[r2SCAN molecular dynamics] BN (space group F-43m), recoiling B atom, bonded to 4 N, 184-atom cell at 0 K, kicked along [-1 0.15 0.55], 46° from pointing at a bonded neighbour, on a line that passes 0.7 Å from the N atom 2.9 Å ahead, one trajectory after a recoil of 97.2 eV: distance of the struck atom from its site (at 23.05 fs) = 3.80 Å, distance of the struck atom from its site (at 34.42 fs) = 3.87 Å, distance of the struck atom from its site (at 51.45 fs) = 3.40 Å, distance of the struck atom from its site (at 76.62 fs) = 2.89 Å, distance of the struck atom from its site (at 114.61 fs) = 2.55 Å, distance of the struck atom from its site (at 172.57 fs) = 2.60 Å